crystal, symmetry, functional, site-resolved spin magnetic moment of Mo [Bohr magnetons]
tugarinovite (molybdenum dioxide), -, optB86b-vdW, 0.00
GaMo4S8, F-43m, revTPSS, 0.16
beta-dimolybdenum nitride, -, LAK, 0.00
red bronze Mo3KO9, C2/m, PBE0, 0.00
molybdenum pentafluoride, C2/m, r2SCAN0, 0.48
molybdenum tribromide, Pmmn, optB86b-vdW, 1.51
Mo5Ge3, P63/mcm, GGA-PBE, 0.00
molybdenum diiodide, Cmce, r2SCAN+U+rVV10, 0.00
Mo2S3, P21/m, BLYP, 0.00
delta-MoN, P63mc, PBE+D3, 0.00
molybdenum oxydichloride, C2/m, r2SCAN+rVV10, 0.34